Simulation summary

hexagonal CsNi3Sn5 (P6/mmm, No. 191); DFT-r2SCAN; crystal density: 6.37 g cm⁻³; energy above the convex hull of competing phases: 33 meV per atom; cohesive energy E_c: 3.65 eV atom⁻¹; D(E_F): 0.62 per eV per atom
monoclinic Tl2CoI4 (P2_1, No. 4); r2SCAN+U+rVV10; largest atomic magnetic moment: 2.58 μB; magnetic polarization J: 0.00 T; energetic preference for ferromagnetism over the lowest-lying alternative ordering: -1 meV per magnetic atom